Calculated properties

- Sr2PO3N (C2/m): r2SCAN+U, at the ground state's structure estimated energy gap from the Eu²⁺ 5d level to the bottom of the conduction band 1.22 eV
- Sr2MgBr6 (P21/c): r2SCAN+U, at the ground state's structure estimated energy gap from the Eu²⁺ 5d level to the bottom of the conduction band 1.17 eV
- SrRbBr3 (Pnma): r2SCAN+U, at the ground state's structure estimated energy gap from the Eu²⁺ 5d level to the bottom of the conduction band 0.81 eV
- strontium bromide (SrBr2) (P4/n): r2SCAN+U, at the ground state's structure estimated energy gap from the Eu²⁺ 5d level to the bottom of the conduction band 1.29 eV
- NaKSiO3 (P2_1), site: K: r2SCAN+U ΔSCF estimate estimated energy gap from the Eu²⁺ 5d level to the bottom of the conduction band 0.11 eV
- CaSiN2 (Pna21): r2SCAN+U, at the ground state's structure estimated energy gap from the Eu²⁺ 5d level to the bottom of the conduction band 0.85 eV